Calculated properties

melt-quenched amorphous InGaZnO₄ (quench rate 3 K/ps), O atom (bonded to 1 Ga and 3 Zn; 3.76 Å from the defect) at interstitial H (charge -1; as a hydroxyl; nearest metals In at 2.5 Å, In at 2.5 Å, In at 2.7 Å, Zn at 2.8 Å and Zn at 2.8 Å) by LAK on r2SCAN geometries (remark: such values missed their lab check; a learned potential made the glass; it may ionize in a larger cell; metals trap two of the electrons, and in HSE06 such forms are almost never as stable as charge +1; includes a lasting rearrangement of the glass) → ¹⁷O quadrupole coupling constant (C_Q) 2.44 MHz
a free-standing (001) film of 6 cation layers cut from antipolar orthorhombic (Pbca) HfO2, indexed on a 10.0 × 5.2 × 5.0 Å cell, with 5 H2O taken up on each face per 52 Å² cell by one-shot HSE06 on r2SCAN+rVV10 orbitals and geometries (remark: not checked against measurements) → relative energy (references: bulk monoclinic P21/c and free H₂O, 0 K) 17.1 meV per cation, total energy of the corresponding bulk phase relative to the bulk m-phase (P21/c) 56.9 meV per cation
amorphous SiO2 with 4.1 OH per nm², band of the symmetric C-H stretch of CH2 bonded to C and N (mixed with the symmetric C-H stretch of CH3 bonded to N; 2 modes per cell) at the reacting site before the step O-H* + O-Hf(NEtMe)3* → (O)2Hf(NEtMe)2* + HNEtMe (earlier: Hf(NEtMe)4 binds at O-H and loses NEtMe as HNEtMe), 1.5 nm² cell by r2SCAN+rVV10 (remark: one small patch, and a learned potential made the glass) → bond length averaged over the stretching bonds 1.103 Å, bond-parallel Cartesian force constant k_∥ between the two bonded atoms 27.1 eV/Å², share of the assigned vibration in the band 78 %
P21/c Hf₀.₅Zr₀.₅O₂ co-doped with 6.25% Al and 3.12% Si on the cation sublattice, charge-compensated by vacancies on 1.56% of O sites, stress-free, one quasi-random Zr15Hf14Al2SiO63 cell by r2SCAN+rVV10 → mass density ρ 7.484 g cm⁻³, effective polar optical phonon frequency 349 cm^-1
amorphous In-Ga-Zn oxide (In:Ga:Zn = 10:1:1), In atom (with a share of the trapped electrons; neighbours O at 2.12, 2.16, 2.16 and 2.16 Å; nearest metal Ga at 2.81 Å; 5.45 Å from the defect) at interstitial H (charge -1; as a hydroxyl; nearest metals In at 2.6 Å, Ga at 2.7 Å, In at 2.7 Å, In at 2.7 Å and In at 2.8 Å) by LAK ΔSCF on r2SCAN geometries (remark: not checked against measurements; a learned potential made the glass; it may ionize in a larger cell; metals trap two of the electrons, and in HSE06 such forms are almost never as stable as charge +1; without the cell's charged background, about 0.2 eV higher per unit of positive charge) → ΔBE(In 3d) relative to the In mean in the defect-free film -0.33 eV
Ga-doped, O-deficient tetragonal ZrO₂ (P42/nmc) with Ga on 6.25% of cation sites and compensating vacancies on 1.56% of O sites, clamped to the polar phase's (001) plane at -3% biaxial strain, in its own lowest orientation, one quasi-random Zr30Ga2O63 cell by r2SCAN+rVV10 (remark: not checked against measurements) → calculated band gap (counting any defect levels) 4.28 eV
H-terminated Si(100)-(2×1), one H per dimer atom, after substituting Br for 6.8 H per nm², 1.18 nm² cell by r2SCAN+rVV10 → number of broken back bonds per cell 0.0
Al(CH₃)₃(ads) on Mo(111) by detailed balance with unit sticking on rev-vdW-DF2 (remark: this method missed its lab check on binding energies; some starts fell apart, so it may be short-lived) → common logarithm of the desorption rate coefficient k_des in s⁻¹ at 200 °C -13.4, common logarithm of the desorption rate coefficient k_des in s⁻¹ at 300 °C -7.7, common logarithm of the desorption rate coefficient k_des in s⁻¹ at 400 °C -3.8
Si₂Cl₆* -> SiCl₂SiCl₃* + Cl* on δ-Ni₂Si(100) with Ni termination, in the b < a < c setting by harmonic transition-state theory on rev-vdW-DF2 (remark: this method missed its lab check on barriers; a pose with a barely broken bond is lower; the saddle is mainly another motion than the bond's breaking) → 300 °C reverse rate constant per site at unit coverages, log10(k/s⁻¹) -4.1
Ga-doped, O-deficient tetragonal Hf₀.₅Zr₀.₅O₂ (P42/nmc) with Ga on 6.25% of cation sites and compensating vacancies on 1.56% of O sites, clamped to the polar phase's (001) plane at -1% biaxial strain, in its own lowest orientation, one quasi-random Hf15Zr15Ga2O63 cell by LDA (remark: not checked against measurements) → mean high-frequency relative permittivity 5.31
TiN(111):F (one F in each N site of the next layer to grow), reaction F* + H2 → H* + HF, 0.93 nm² cell, gas at 10 Pa by transition-state theory on optB88-vdW//r2SCAN+rVV10 (remark: r2SCAN+rVV10 missed its lab check on barriers) → Arrhenius parameter E_a for the rate constant from the adsorbed state at 250 °C 1.92 eV, log10 of the forward rate constant from the adsorbed state (s⁻¹) at 250 °C -9.6, log10(k_rev/s⁻¹) at 250 °C 12.8, log10 of the reaction probability at 250 °C -21.2
gas-phase reaction [BH2(NH2)]2 → 2 BH2(NH2) by a collision-limit estimate on PBE0-D3(BJ) (remark: not checked against measurements) → log10(k∞,max/s⁻¹) at 200 °C 10.3, log10(k∞,max/s⁻¹) at 300 °C 11.8, log10(k∞,max/s⁻¹) at 400 °C 12.9
Rh (Fm3̄m), interstitial C paired with Al substituting for Rh, 108-site supercell, 3.36 Å apart, sharing 3 host neighbours, C beside 6 Rh by PBEsol on rescaled r2SCAN geometries (remark: not checked against measurements) → E_bind (> 0 attractive, < 0 repulsive) 0.123 eV
α-Al₂O₃, molybdenum atom occupying an aluminum lattice site, neutral, 3 unpaired electrons, 1e20 defects/cm³ by PBEsol (partly with r2SCAN force constants) + T-matrix and Boltzmann transport (remark: the same calculation in r2SCAN missed its lab check; leaves out scattering by the defect's spin or reorientation) → κ_L (⊥ c, 300 K) 28.4 W m-1 K-1, κ_ph(300 K) along c 28.3 W m-1 K-1
gaseous HfCl3(NHMe)⁻, doublet, anion of: trichloro(methylamido)hafnium by ωB97X-D3(BJ) → Hf partial atomic charge (Hirshfeld) 0.36 e, least positive Hirshfeld charge at a single Cl center -0.37 e, most positive stockholder (Hirshfeld) charge of any Cl atom -0.33 e, Hirshfeld charge on the methylamido ligand -0.31 e, Hirshfeld N_α − N_β for the Hf atom 0.87, Hirshfeld spin population on each Cl atom 0.03
gas-phase reaction AlBr3 → AlBr2 + Br by a collision-limit estimate on ωB97M(2)//PBE0-D3(BJ) with Lindemann falloff (remark: not checked against measurements) → log10 of the upper limit to the rate constant in s⁻¹ at 300 °C in 100 Pa of N₂ -23.3
monoclinic ZrO₂ (space group P21/c) with silicon at a cation fraction of 12.5% filling one adjacent cation plane after another, the planes being normal to the polar phase's a axis, stress-free, Zr28Si4O64 cell by r2SCAN+rVV10 (remark: the monoclinic phase is strongly distorted) → average Born effective charge of Si 4.12 e, average Born effective charge of Zr 5.26 e, average Born effective charge of O -2.56 e
Ru(0001), with a quarter layer of O in hcp hollows (2×2), N atom (bonded to 2 H, and to 2 Ru of the surface) of intact adsorbed NH2, coverage 0.99 per nm² by r2SCAN on r2SCAN+rVV10 geometries → net Bader charge of the nitrogen atom in the ground state -1.17 e, atoms-in-molecules (AIM) charge on N with the core vacancy present and its charge counted -1.21 e, adsorbate's uptake of Bader electrons in response to core ionisation (overstates the charge transfer) 0.62
gas-phase reaction Pb(OMe)2 → PbH(OMe) + HCHO by ωB97M-V in PySCF (remark: not checked against measurements; the saddle lies below the separated products) → enthalpy of activation, ΔH‡, at T = 298 K for one step 121.7 kJ mol⁻¹
ruthenium at the coincidence interface of copper (111) with silicon-terminated 3C-SiC(111), one solute atom per 0.72 nm², matched at 13:9 surface cells, rotated by 13.9°, SiC strained by -1.4% and -1.4% by r2SCAN (remark: this method missed its lab check; an idealized interface, with no sites tried inside the SiC; the conductor would break within itself first) → effect of solute on work of separation, per solute atom, Rice-Wang (positive = cohesion-enhancing, negative = embrittling), Cu-side fracture surface carrying the solute 1.15 eV, change in work of separation per unit area (solute on the Cu fracture surface) 0.26 J m⁻²
near-interface Si dangling bond with three O neighbours in SiO₂/Si(110) (model 2), 3.5 Å into the amorphous SiO2 from interface 1, total charge 0, reaction: Si• + H2 → Si-H + H by r2SCAN (remark: one path at one site in one model; the same calculation in HSE06 missed its lab check) → initial-state energy, E_IS, with the lone neutral dangling bond and H₂ in the gas phase as the energy zero 0.06 eV, E_TS relative to neutral DB + H₂(g) 0.70 eV, FS energy referenced to the separated reactants, neutral dangling bond and gas-phase H₂ 0.50 eV, ΔE_rxn (separated reactants → separated products) 0.56 eV
gaseous MoCpMe⁻, doublet, anion of: (cyclopentadienyl)(methyl)molybdenum by B2GP-PLYP-D3(BJ)//ωB97X-D3(BJ) → electronic energy of the sextet relative to the doublet 0.46 eV, relative electronic energy of the quartet state (doublet = 0) 0.58 eV
clean C54-TiSi₂(001), C atom (bonded to H, 2 C and Ru, and to Ti of the surface; C-C 1.44 Å, C-Ru 2.22 Å, C-surface Ti 2.52 Å) of intact adsorbed RuCp2, coverage 0.64 per nm² by RPBE ΔSCF on r2SCAN+rVV10 geometries (remark: not checked against measurements; the thin slab distorts; the surface is metastable, as it has a lower form; partly dissociated, with a bond stretched by over 18%) → C 1s core-electron binding energy shift (ΔCEBE) from C attached to H, 2 C and Ru in an isolated RuCp2 molecule after adding the work function of the surface without adsorbate -1.24 eV